Computed values

CdZn2BeTe4 (space group No. 26) by r²SCAN+rVV10 → magnetic moment 0.00 μB per atom
YBiSc2S6 (space group R3), (0001) surface by r²SCAN → surface energy 0.48 J/m²